lead monotelluride (Fm-3m, #225)
functional: HSEsol
theoretical smallest direct gap: 0.948 eV
expt.: smallest direct gap = 0.32 eV (rocksalt, 300 K, direct)

B2 ScAl (Pm-3m, #221), -1.5% equibiaxial strain in (001), other strain components zero
functional: MACE-MPA-0 (machine-learned potential)
energy relative to the unstrained cell: 5.344 meV/atom
mean in-plane stress, positive in tension: -3.013 GPa

TaNbN2 (Pmm2)
functional: DFT-LDA
density of states within about 0.2 eV of the Fermi level: 0.071 states/eV per atom

lithium calcium bismuth oxide (LiCa2BiO4) (P4/mmm, #123)
functional: MACE-MPA-0 (machine-learned potential)
energy of formation: -1.92 eV per atom